Task: estimate the PET-OMAD-S (machine-learned potential) result for the (11-20) surface of CaZrBi2 [R-3m] (6.5 Å film).
Answer: E_surf 0.80 J/m^2

Task: estimate the PBEsol result for the (110) TiMg surface [Pm-3m, no. 221] (11.8 Å film).
Answer: vacuum work function 4.05 eV